(010) Al₃AsBi₃In surface in Cm, 11.1 Å film by LDA => electron affinity 4.29 eV